Simulation summary

Compound  Space group  Case  Theory  Result
PrAg2Ga2  I4/mmm  -  PBEsol+U+SOC  near-Fermi-level density of states (DOS, window half-width ≈ 0.2 eV) 0.585 states/eV per atom; largest local magnetic moment (spin contribution) 1.900 μB; maximum on-site orbital magnetic moment (absolute value) 2.347 μB
CuRu$_{3}$Y$_{2}$  R$\bar{3}$m  (0001) in-plane biaxial strain of +3.6%  MN12-L  near-Fermi-level density of states (DOS, window half-width ≈ 0.2 eV) 1.079 states/eV per atom
Ru$_{2}$Si$_{3}$  P$\bar{3}$m1  -  PBEsol  near-Fermi-level density of states (DOS, window half-width ≈ 0.2 eV) 0.515 states/eV per atom
Ag$_{4}$CaP$_{2}$  R$\bar{3}$m  -  HSE06  near-Fermi-level density of states (DOS, window half-width ≈ 0.2 eV) 0.038 states/eV per atom